Calculated properties

r²SCAN run on HfTiSi2O8 in Cmmm, orthorhombic, 2 + 2 superlattice finished: hole mass (harmonic mean over directions) = 1.886 m_e
PBEsol+U run on Sr2ZrTiO6 in P4/mmm, 2 + 2 superlattice (remark: doubtful) finished: hole mass (harmonic mean over directions) = 1.380 m_e
GGA-PBE run on Sr2SeS in P4/nmm, tetragonal, 4 + 4 superlattice finished: hole mass (harmonic mean over directions) = 0.516 m_e
GGA-PBEsol run on AlGaPAs in Pmm2, orthorhombic, 1 + 1 superlattice finished: hole mass (harmonic mean over directions) = 0.210 m_e
GGA-PBE run on Sb2FeGaO6 in R3, rhombohedral (remark: not the ground state; doubtful) finished: hole mass (harmonic mean over directions) = 1.940 m_e
mBJ run on zinc-blende AlAs in F-43m finished: hole mass (harmonic mean over directions) = 0.301 m_e
r²SCAN run on Mg2Zn2S3Se in Cm, 4 + 4 superlattice (remark: doubtful) finished: hole mass (harmonic mean over directions) = 0.619 m_e
GGA-PBEsol run on GeSnO4 in P2_1/m, monoclinic (remark: doubtful) finished: hole mass (harmonic mean over directions) = 2.148 m_e
PW91 run on ZnHgS2 in Pmn2_1, orthorhombic finished: hole mass (harmonic mean over directions) = 0.219 m_e
PBE+D3(BJ) run on SbAsSSeI2 in Pm, monoclinic, 1 + 1 superlattice finished: hole mass (harmonic mean over directions) = 1.000 m_e
GGA-PBE run on Ga3AlP2As2 in Cm, monoclinic finished: hole mass (harmonic mean over directions) = 0.190 m_e
optB88-vdW run on SrSe2 in I4/mmm finished: hole mass (harmonic mean over directions) = 0.676 m_e
GGA-PBE run on CsKPtC2 in P2/c, monoclinic, 2 + 2 superlattice (remark: doubtful) finished: hole mass (harmonic mean over directions) = 0.510 m_e
mBJ run on MgCdTe2 in P-4m2, tetragonal finished: hole mass (harmonic mean over directions) = 0.421 m_e
PBEsol+D3(BJ) run on MgSn2I3Br3 in P-31m, trigonal, 2 + 2 superlattice finished: hole mass (harmonic mean over directions) = 0.547 m_e
GGA-PBE run on 4H-zinc sulfide finished: hole mass (harmonic mean over directions) = 0.399 m_e [measured: ZnS (phase not stated): hole mass = 0.59 m_e]
LDA run on TaNbN2 in Imm2, orthorhombic, 3 + 3 superlattice finished: hole mass (harmonic mean over directions) = 0.186 m_e
r²SCAN run on Mg6SSe5 in Cm, monoclinic finished: hole mass (harmonic mean over directions) = 0.722 m_e
LDA run on rock-salt barium selenide in Fm-3m, cubic finished: hole mass (harmonic mean over directions) = 0.447 m_e
r²SCAN run on vacancy-ordered double perovskite cesium hexachlorostannate (remark: doubtful) finished: hole mass (harmonic mean over directions) = 1.881 m_e
mBJ run on Cd3ZnTeSSe2 in Pm, monoclinic, 1 + 1 superlattice (remark: doubtful: the cells may differ in a second way, such as a distortion that only some of them made, so their differences needn't come from the stated change) finished: hole mass (harmonic mean over directions) = 0.435 m_e
GGA-PBEsol run on calcite-type aluminum orthoborate finished: hole mass (harmonic mean over directions) = 1.259 m_e
GGA-PBE run on cubic strontium titanate (remark: doubtful) finished: hole mass (harmonic mean over directions) = 1.156 m_e
optB88-vdW run on MoSeTe in P-6m2 finished: hole mass (harmonic mean over directions) = 0.849 m_e
r²SCAN run on CsRbCu2S4 in Amm2, 3 + 3 superlattice (remark: doubtful) finished: hole mass (harmonic mean over directions) = 2.506 m_e
GGA-PBE run on Cs2CdPbBr3Cl3 in R3m, rhombohedral, 1 + 1 superlattice finished: hole mass (harmonic mean over directions) = 0.599 m_e
GGA-PBE run on zinc-blende gallium nitride finished: hole mass (harmonic mean over directions) = 0.305 m_e [measured: GaN (phase not stated): hole mass = 0.6 m_e (4 K)]
GLLB-SC run on MgZnSi2S6 in P1, triclinic, 1 + 1 superlattice (remark: doubtful) finished: hole mass (harmonic mean over directions) = 1.755 m_e
PBE+D3 run on In2GaAlAs2P2 in Pmm2, 1 + 1 superlattice finished: hole mass (harmonic mean over directions) = 0.149 m_e
GGA-PBE run on Al2B2N2AsP in P3m1, trigonal, 3 + 3 superlattice finished: hole mass (harmonic mean over directions) = 0.327 m_e
GGA-PBEsol run on BaSrTiSnO6 in P4mm, 1 + 1 superlattice (remark: doubtful) finished: hole mass (harmonic mean over directions) = 1.131 m_e
GGA-PBEsol run on HfSnGeSiO8 in I-4, tetragonal, 1 + 1 superlattice (remark: doubtful) finished: hole mass (harmonic mean over directions) = 1.289 m_e